Within r2SCAN on HSE06 geometries, Ag on Ga's site in InGaZnO4 (P2/m) (Ga and Zn ordered in rows, charge +1, spin 1/2, about Cs symmetry, nucleus: Ag with 5 O at 1.97 to 2.25 Å, part of the defect, 2.25 Å from the atom with the most spin) (remark: transition-metal guests' couplings missed their lab check; the orbital term is left out, and may be large) is found to have an axial ¹⁰⁷Ag hyperfine coupling b (A∥ = a + 2b) of -10.7 MHz.
Within PBEsol on HSE06 geometries, silver at an interstitial site (Ag_i) in α-quartz silicon(IV) oxide (charge 0, spin 1/2, about C2 symmetry, nucleus: Ag with 4 O at 2.36 to 2.58 Å and 1 Si at 2.46 Å, part of the defect and with the most spin) (remark: transition-metal guests' couplings missed their lab check; this charge is never the stable one; the orbital term is left out, and may be large) is found to have an axial ¹⁰⁷Ag hyperfine coupling b (A∥ = a + 2b) of -4.58 MHz.